Computed values

* TaNbP2 (Pmm2): PET-OMAD-S (machine-learned potential) Voigt–Reuss–Hill shear modulus 100.6 GPa, Young's modulus (Voigt–Reuss–Hill average) 256.4 GPa
* yttrium gallium oxide YGaO3 (R32, No. 155): MACE-MPA-0 (machine-learned potential) Voigt–Reuss–Hill shear modulus 58.67 GPa, Young's modulus (Voigt–Reuss–Hill average) 156.6 GPa, elastic stiffness c11 257.8 GPa, elastic stiffness c12 128.4 GPa, elastic stiffness c13 112.2 GPa, elastic stiffness c33 211.8 GPa
* Ca2SnP2Cl2 (Pm, No. 6): LDA Voigt–Reuss–Hill shear modulus 14.13 GPa, Young's modulus (Voigt–Reuss–Hill average) 37.49 GPa
* magnesium zinc oxide Mg3Zn2O5 (C2/m, No. 12): rigid-ion Morse (force field) Voigt–Reuss–Hill shear modulus 105.5 GPa, Young's modulus (Voigt–Reuss–Hill average) 263.8 GPa, Poisson's ratio (Hill) 0.251, aggregate compressional wave velocity V_P 7.926 km s⁻¹, S-wave velocity of the polycrystalline material 4.571 km s⁻¹, θ_D from elastic constants 717.7 K